Computed values

Task: estimate the revTPSS result for B4P3Bi in Amm2.
Answer: mean density of states in a window of roughly ±0.2 eV centred on E_F 0.039 states/eV per atom

Task: estimate the SCAN result for WMn₂Ge in No. 123 (biaxially strained by +2.25% in the (001) plane, cell otherwise fixed).
Answer: mean density of states in a window of roughly ±0.2 eV centred on E_F 0.288 states/eV per atom, mean Fermi speed 4.243 10⁵ m/s, strain energy per atom 23.59 meV atom⁻¹ and mean in-plane stress σ_∥ (positive = tensile) 13.00 GPa

Q: What does AM05 give for Cs₂RhCl₅ in No. 123?
A: The mean density of states in a window of roughly ±0.2 eV centred on E_F is 0.949 states/eV per atom and the maximum atom-resolved spin moment is 0.214 μB.

Q: What does DFT (PBEsol) give for Hf3TiN2 in Amm2 (-0.5% biaxial strain in the (001) plane)?
A: The mean density of states in a window of roughly ±0.2 eV centred on E_F is 0.436 states/eV per atom, the strain energy per atom is 1.140 meV atom⁻¹ and the mean in-plane stress σ_∥ (positive = tensile) is -2.466 GPa.

Task: estimate the mBEEF result for TaZr₂TiN₂ in No. 38.
Answer: mean density of states in a window of roughly ±0.2 eV centred on E_F 0.429 states/eV per atom

Task: estimate the LAK result for Co₄AuSn₅ in No. 123.
Answer: mean density of states in a window of roughly ±0.2 eV centred on E_F 0.438 states/eV per atom, spin polarisation near the Fermi level -15.09 % and maximum atom-resolved spin moment 1.316 μB

Q: What does SCAN+rVV10 give for BaZrP₂ in No. 166?
A: The mean density of states in a window of roughly ±0.2 eV centred on E_F is 0.140 states/eV per atom.

Q: What does HSE12s give for sulphur in No. 221 (at p = 1.5 GPa)?
A: The mean density of states in a window of roughly ±0.2 eV centred on E_F is 0.366 states/eV per atom.

Task: estimate the DFT (LDA) result for Cu₂As₂O₂SSe in No. 99.
Answer: mean density of states in a window of roughly ±0.2 eV centred on E_F 0.124 states/eV per atom

Task: estimate the r2SCAN+D3(BJ) result for B19 WIr (-1.2% [001] uniaxial strain).
Answer: mean density of states in a window of roughly ±0.2 eV centred on E_F 0.560 states/eV per atom, mean Fermi speed 5.904 10⁵ m/s, strain energy per atom 3.879 meV atom⁻¹ and uniaxial stress σ (positive in tension) -6.947 GPa

Task: estimate the DFT (PBEsol) result for Co₂Pd₃Ni₃ in No. 6.
Answer: mean density of states in a window of roughly ±0.2 eV centred on E_F 1.083 states/eV per atom, spin polarisation near the Fermi level -73.93 % and maximum atom-resolved spin moment 1.931 μB

Task: estimate the HSE06+D3(BJ) result for ZrNiAs in No. 63 ((001)-plane biaxial strain: +1.6%).
Answer: mean density of states in a window of roughly ±0.2 eV centred on E_F 0.569 states/eV per atom

Task: estimate the DFT (PBEsol) result for Ti5Al2C3 in R-3m (+2% uniaxial strain along [11-20], other dimensions held).
Answer: mean density of states in a window of roughly ±0.2 eV centred on E_F 0.338 states/eV per atom, strain energy per atom 5.357 meV atom⁻¹ and uniaxial stress σ (positive in tension) 6.556 GPa

Q: What does GFN1-xTB (tight binding) give for GeSi7C2 in R3m (-1% biaxial strain in the (11-20) plane)?
A: The mean density of states in a window of roughly ±0.2 eV centred on E_F is 0.073 states/eV per atom.

Q: What does DFT (PBEsol) give for Hf₃TaSn₂ in No. 164?
A: The mean density of states in a window of roughly ±0.2 eV centred on E_F is 0.513 states/eV per atom, the G_Hill is 44.07 GPa, the Young's modulus (Voigt–Reuss–Hill average) is 119.4 GPa, the C11 is 212.7 GPa, the C12 is 116.5 GPa and the C13 is 80.17 GPa.

Task: estimate the DFT (r2SCAN) result for bcc lanthanum.
Answer: mean density of states in a window of roughly ±0.2 eV centred on E_F 2.769 states/eV per atom and mean Fermi speed 2.958 10⁵ m/s